Simulation summary

When Lu_Hf in monoclinic hafnia (space group #14) is calculated with DFT-HSE06 (remark: shallow levels aren't counted), the most positive stable net charge is 1 e and the minimum stable defect charge q is -1 e.
When the Sn_In–W_In center in IGZO (space group #10) (an ordered alloy) is calculated with DFT-HSE06 (remark: Sn_In–W_In(+4) may not be converged; shallow levels aren't counted), the most positive stable net charge is 4 e.
When the Ta_Mo–V_S center in 2H-molybdenum disulphide is calculated with DFT-HSE06 (remark: shallow levels aren't counted), the most positive stable net charge is -1 e and the minimum stable defect charge q is -2 e.
We ran DFT-HSE06 on the Ga_Si–Ti_Si center in 4H-silicon carbide (remark: shallow levels aren't counted) and found that its most positive stable net charge is 0 e and its minimum stable defect charge q is -1 e.